Simulation summary

Compound	Symmetry	Case	Method	Remark	Result
MgBa$_{2}$O$_{3}$	Immm	-	r2SCAN+D4	-	volume 16.9 Å³/atom
AuAsO$_{4}$	C2/c	-	r2SCAN meta-GGA	-	density 6.058 g/cm³; mean distance to the nearest neighbour 1.749 Å; lattice constant a 8.032 Å; lattice constant b 5.877 Å; lattice constant c 7.849 Å; β of the conventional cell 96.33 °
Mg$_{2}$Cd$_{3}$SeTe$_{4}$	R3m	-	r2SCAN meta-GGA	-	lowest optical phonon at the zone centre (negative if imaginary) 21.42 cm⁻¹; mean lattice thermal conductivity at 300 K 4.855 W/(m K); lattice thermal conductivity across the c axis at 300 K 5.277 W/(m K); mean lattice thermal conductivity at 300 K with a single isotope of each element 4.974 W/(m K)
TiSr$_{2}$GeO$_{6}$	Fm-3m	-	r2SCAN meta-GGA	doubtful	hole mass (harmonic mean over directions) 1.097 m_e
Ga$_{2}$AuLa$_{3}$	P4/mmm	-1.5% biaxial strain in the (001) plane	r2SCAN meta-GGA	-	strain normal to the (001) plane 1.957 %
IrCdNaH$_{6}$	F-43m	-	r2SCAN+SOC	-	volume 9.3 Å³/atom
MoOBr$_{2}$I$_{2}$	C2/m	+1.5% biaxial strain in the (001) plane	rVV10	-	lowest optical phonon at the zone centre (negative if imaginary) -139.7 cm⁻¹
MgCu2GeTe4	I-42m	+4.5% biaxial strain in the (001) plane, other dimensions held	HSE06 hybrid DFT	-	theoretical smallest direct gap 0.738 eV; energy relative to the unstrained cell 33.75 meV/atom; mean in-plane stress, positive in tension 3.780 GPa
Ag2ZnSnS4	I-42m	+1% biaxial strain in the (110) plane	DFT (PBEsol)	-	volume 22.5 Å³/atom
InZn$_{3}$YO$_{6}$	R3m	-	r2SCAN meta-GGA	-	lowest optical phonon at the zone centre (negative if imaginary) 50.73 cm⁻¹; mean electronic relative permittivity 4.316; long-wavelength refractive index (mean over directions) 2.078
Ir$_{4}$N	Pm-3m	-	optB86b-vdW	-	Poisson's ratio (Hill average) 0.405; longitudinal speed of sound in a polycrystal 4.556 km/s; transverse speed of sound in a polycrystal 1.821 km/s; elastic Debye temperature 258.6 K
Mo8Si3Ge	P422	-	PET-MAD-S 1.6 (machine-learned potential)	-	transverse speed of sound in a polycrystal 3.640 km/s; elastic Debye temperature 493.7 K
CaCsCO$_{3}$F	P-6m2	on the lattice of CsPbCO3F	DFT (PBEsol)	without LO-TO splitting	top optical phonon 1423 cm-1
CdSrAg$_{2}$Cl$_{6}$	R3	-	r2SCAN meta-GGA	doubtful	hole mass (harmonic mean over directions) 1.860 m_e
Pb$_{2}$Ag$_{2}$Ba	I4/mmm	-	PET-OMAD-S (machine-learned potential)	-	volume 28.2 Å³/atom
AlB4N5	I-4m2	-	DFT (PBEsol)	-	theoretical band gap 3.10 eV